Computed values

formula	symmetry	case	functional	remark	result
In2ZrF6	C2/m	-	r2SCAN	-	hole conductivity effective mass (directional harmonic mean) 0.951 m₀
CoPt2	Immm	-	r2SCAN-L	-	average DOS within approximately ±0.2 eV of the Fermi level 0.866 states/eV per atom; average Fermi velocity 3.846 10⁵ m/s; spin polarization ratio near the Fermi energy -39.74 %; maximum local spin moment 2.028 Bohr magnetons
Fr2MoCuI6	Fm-3m	at 0.5 GPa	PBEsol+U	not the ground state	volume per atom 35 A^3/atom
AlB2-type NbB2	P6/mmm	-1.6% biaxial strain in the (10-10) plane	HSE06	-	volume per atom 9 A^3/atom